* open-framework silicon (Si24) (Cmcm), -3.6% [010] uniaxial strain: PBEsol (remark: doubtful: the gap is so narrow that the bands may be inverted) mean electron mass 0.33 electron masses [experiment: unstrained Si (phase not stated): electron mass 0.19 m_e (smallest effective mass)]
* BaPb2Sn3O9 (P4/mmm): PBEsol mean electron mass 0.18 electron masses